Computed values

Calculations on Sb<sub>2</sub>CrS<sub>6</sub> [C2/m] with r2SCAN+rVV10 yield a lattice constant a of 15.58 Å, a lattice constant b of 3.596 Å, a lattice constant c of 7.201 Å, a density of 4.126 g/cm³, a mean distance to the nearest neighbour of 2.471 Å and a β of the conventional cell of 103.2 °. Calculations on a (11-20)-oriented surface of Ta<sub>2</sub>LiNaS<sub>4</sub> [P-3m1] (film thickness 8.3 Å) with r2SCAN+D3(BJ)-ATM yield an electron affinity of 3.52 eV. With r2SCAN meta-GGA, we obtain for a (010)-oriented surface of VK<sub>2</sub>Cl<sub>3</sub>F [Immm] (film thickness 7.3 Å) (remark: not the ground state) a surface energy of 0.34 J/m². Calculations on Ge substituting for In in Zr5In2Sn [I4/mcm] (1 in 8) with r2SCAN+rVV10 yield a density of states within about 0.4 eV of the Fermi level of 0.997 states/eV per atom. With r2SCAN meta-GGA, we obtain for a (11-20)-oriented surface of VBaF<sub>6</sub> [R-3] (film thickness 3.7 Å) a net moment of 0.12 μB per atom. With HSE06 hybrid DFT, we obtain for Hf2Co3Ge [P63/mmc] a calculated band gap of 0.00 eV. Calculations on a (100)-oriented surface of AlNi<sub>5</sub>Pt<sub>6</sub> [C2/m] (film thickness 6.5 Å) with HSE12 (remark: doubtful) yield a work function of 4.71 eV. Calculations on a neutral Zr-on-Sn antisite (Zr<sub>Sn</sub>) in Sn<sub>2</sub>GaZr<sub>5</sub> [C2/c] (simulation box of 32 atoms) with MS1 yield a density of states within about 0.4 eV of the Fermi level of 0.911 states/eV per atom. With DFT (PBEsol), we obtain for a Sn substitutional on Al (Sn<sub>Al</sub>) in AlNiCo<sub>2</sub> [P4/mmm] (site fraction 1/8) a lattice constant a of 3.476 Å, a lattice constant c of 3.696 Å, a mean distance from the doped site to its 12 nearest neighbours of 2.572 Å and a change in volume per atom of 1.745 %. Calculations on Ga<sub>3</sub>AlIn<sub>6</sub>P<sub>10</sub> [C2] with GFN1-xTB (tight binding) yield a longitudinal speed of sound in a polycrystal of 5.170 km/s, a transverse speed of sound in a polycrystal of 2.697 km/s and an elastic Debye temperature of 309.4 K. Calculations on Sn<sub>2</sub>ScGe [Cmcm] with LAK (remark: doubtful: it includes the strain energy of another functional's geometry) yield an energy of formation of -0.07 eV per atom. With DFT (PBEsol), we obtain for a neutral Ir vacancy (V<sub>Ir</sub>) in Ir<sub>2</sub>Ru<sub>7</sub>Nb<sub>3</sub> [P-4m2] (48-atom supercell, elemental reference states) a defect formation energy of 3.44 eV. Calculations on a Cl substitutional on F (Cl<sub>F</sub>) (site 3 of 3) in AgMg<sub>2</sub>F<sub>5</sub> [Cmcm] (site fraction 1/30) with HSE06 hybrid DFT yield a calculated widest gap near the Fermi level of 4.029 eV and a calculated gap between filled and empty levels of 4.029 eV. Calculations on BaSn2Ge2 [I4/mmm] with DFT-LDA (remark: doubtful: it includes the strain energy of another functional's geometry) yield an energy of formation of -0.31 eV per atom. With r2SCAN+SOC, we obtain for a neutral Sr-on-La antisite (Sr<sub>La</sub>) (next to 1 La, 12 Rh and 3 Sr) in Rh<sub>8</sub>La<sub>3</sub>Sr [R3m] (simulation box of 36 atoms) a density of states within about 0.4 eV of the Fermi level of 0.778 states/eV per atom. Calculations on a (100)-oriented surface of TlGaSe<sub>2</sub> (thallium gallium selenide) [I4/mcm] (film thickness 15.9 Å) with DFT (PBEsol) yield an ionization potential of 5.55 eV. With MS1, we obtain for a film, in (110) orientation, of Ga<sub>2</sub>In<sub>3</sub>Mg<sub>4</sub> (approximately 8 Å thick, indexed in the ordered unit cell, with Al on the outermost In sites) a work function of 3.58 eV. Calculations on Hf substituting for Zr in ZrNi3Ge2 [P63/mmc] (1 in 6) with DFT (PBEsol) yield a substitution energy of 0.30 eV. Calculations on a (100)-oriented surface of RhCa<sub>2</sub>F<sub>8</sub> [C2/m] (film thickness 9.0 Å) with DFT-LDA (remark: doubtful: the smearing may have much effect on the result) yield a largest spin moment on one atom of 0.624 μB. With r2SCAN+SOC, we obtain for a neutral Zr-on-Hf antisite (Zr<sub>Hf</sub>) in Zr<sub>5</sub>HfN<sub>6</sub> [P-6m2] (48-atom supercell, elemental reference states) (remark: doubtful: it includes the strain energy of another functional's geometry) a defect formation energy of -0.07 eV. Calculations on a (001)-oriented surface of Pt<sub>4</sub>Fe<sub>3</sub>Ti<sub>2</sub> [C2/m] (film thickness 7.7 Å) with PBEsol+SOC yield a work function of 4.42 eV. Calculations on the (001) surface of NaCuF3 [Pnma] (10.7 Å film) with SOGGA (remark: doubtful) yield an electron affinity of 5.72 eV. Calculations on a Sc substitutional on Nb (Sc<sub>Nb</sub>) in NbYSi [P4/nmm] (site fraction 1/8) with r2SCAN+SOC yield a substitution energy of 0.10 eV. With r2SCAN meta-GGA, we obtain for a neutral Ag vacancy (V<sub>Ag</sub>) (11-fold site) in InZnAg<sub>5</sub> [P4/mmm] (simulation box of 28 atoms) a mean outward shift of the defect site's first shell of neighbours of -0.037 Å and a largest shift of a host atom of 0.192 Å.